Computed values

The point defect Hf_Ga^0 (next to 6 Ga, 2 Hf and 4 Ti) in ordered Hf0.5Ti0.5Ga2 (I-4m2) (24-atom supercell) was studied in r2SCAN+SOC, where its DOS within ~0.4 eV of E$_{F}$ equals 0.404 states/eV per atom.

Within DFT (LDA), neutral V$_{\mathrm{Ni}}$ (8-fold site) in Ni$_{3}$Al$_{4}$ (P-1) (35-atom host supercell) is found to have a DOS within ~0.4 eV of E$_{F}$ of 0.493 states/eV per atom.

Within r2SCAN+SOC, neutral Va$_{\mathrm{W}}$ (site 1 of 2) in VW$_{2}$N$_{3}$ (Amm2) (30-atom host supercell) is found to have a DOS within ~0.4 eV of E$_{F}$ of 0.306 states/eV per atom.

Cl$_{\mathrm{Se}}$ in Cu$_{3}$SSe$_{2}$ (Cmcm) (1 in every 12 substituted) was studied in DFT-r2SCAN, where its DOS within ~0.4 eV of E$_{F}$ equals 0.437 states/eV per atom.

Within DFT-PBE, C$_{\mathrm{N}}$ (next to 1 Mo and 2 W) in WMo$_{2}$AlN$_{4}$ (P1) (1 in every 12 substituted) is found to have a DOS within ~0.4 eV of E$_{F}$ of 0.418 states/eV per atom.

Within revPBE, neutral V$_{\mathrm{Si}}$ in Si$_{4}$GeC$_{3}$ (P-43m) (32-atom host supercell) is found to have a DOS within ~0.4 eV of E$_{F}$ of 0.115 states/eV per atom.

Within revPBE, a sheet of TiMoSe4 is found to have a DOS within ~0.4 eV of E$_{F}$ of 0.582 states/eV per atom.

Within r2SCAN+D3(BJ), TiNbB$_{2}$ (Amm2) is found to have a DOS within ~0.4 eV of E$_{F}$ of 0.374 states/eV per atom.

Ge$_{\mathrm{Ni}}$ in PtNiCuAl$_{3}$ (R3m) (1 in every 4 substituted) was studied in r2SCAN+rVV10, where its DOS within ~0.4 eV of E$_{F}$ equals 0.411 states/eV per atom.

Within DFT (LDA), a neutral Si vacancy (4-fold site) in Si2CGe (R3m) (28-atom cell) is found to have a DOS within ~0.4 eV of E$_{F}$ of 0.156 states/eV per atom.

Within DFT (LDA), Nb$_{\mathrm{Cr}}$ in CrCo$_{2}$Si Heusler alloy (1 in every 8 substituted) is found to have a DOS within ~0.4 eV of E$_{F}$ of 0.893 states/eV per atom, a spin polarization P close to the Fermi level of 31.86 %, a net spin magnetization integrated over the cell of 30.38 μB and a largest local spin magnetic moment μ$_{spin}$ of 2.074 μB.

Within DFT-PBEsol, a 2D sheet of Nb$_{2}$SSe$_{3}$ (remark: doubtful) is found to have a DOS within ~0.4 eV of E$_{F}$ of 0.669 states/eV per atom.

Pd substituting for Co in RuCoAl2 (R-3m) (1 in 8) was studied in AM05, where its DOS within ~0.4 eV of E$_{F}$ equals 0.614 states/eV per atom.

A neutral Cu-on-Ni antisite in NiCu (P4/nmm) (32-atom cell) was studied in DFT-PBEsol (remark: doubtful), where its DOS within ~0.4 eV of E$_{F}$ equals 0.917 states/eV per atom, its spin polarization P close to the Fermi level equals -34.12 % and its net spin magnetization integrated over the cell equals 4.988 μB.

Within BLYP, MgRuSn$_{4}$ (I4/mcm) is found to have a DOS within ~0.4 eV of E$_{F}$ of 0.239 states/eV per atom.

Within DFT-PBE, neutral V$_{\mathrm{Be}}$ (12-fold site) in Be$_{12}$Ti (C2/m) (26-atom host supercell) is found to have a DOS within ~0.4 eV of E$_{F}$ of 0.225 states/eV per atom.

WMoB$_{4}$ (P-6m2) was studied in DFT-PBE, where its DOS within ~0.4 eV of E$_{F}$ equals 0.275 states/eV per atom.

A neutral C vacancy (site 2 of 2) in Si3C2 (R-3m) (40-atom cell) was studied in r2SCAN+rVV10, where its DOS within ~0.4 eV of E$_{F}$ equals 0.189 states/eV per atom.

Within DFT-PBEsol, Zn$_{\mathrm{Hg}}$ in CaHgBi (F-43m) (1 in every 8 substituted) is found to have a DOS within ~0.4 eV of E$_{F}$ of 0.535 states/eV per atom.

Within DFT-PBEsol, SrEuTi$_{2}$O$_{6}$ (Fm-3m) is found to have a DOS within ~0.4 eV of E$_{F}$ of 0.551 states/eV per atom, a spin polarization P close to the Fermi level of 67.43 % and a largest local spin magnetic moment μ$_{spin}$ of 6.467 μB.

TiCoNi2Si2 (Pmc21) was studied in DFT-PBE (remark: doubtful: the average over energy may be far from the value at the Fermi level itself, and can even change the other way), where its DOS within ~0.4 eV of E$_{F}$ equals 0.761 states/eV per atom.

Ta$_{2}$C (P-31m) was studied in DFT-PBEsol, where its DOS within ~0.4 eV of E$_{F}$ equals 0.388 states/eV per atom.

Within GFN1-xTB (tight binding), neutral V$_{\mathrm{Se}}$ (next to 3 Nb) in NbMoSe$_{4}$ (P-6m2) (24-atom host supercell) is found to have a DOS within ~0.4 eV of E$_{F}$ of 0.501 states/eV per atom.

Within DFT (LDA), La$_{2}$NP (R-3m) ((0001) biaxial strain ε = +1% (a {111} plane of the underlying cubic structure)) (remark: doubtful) is found to have a DOS within ~0.4 eV of E$_{F}$ of 0.175 states/eV per atom.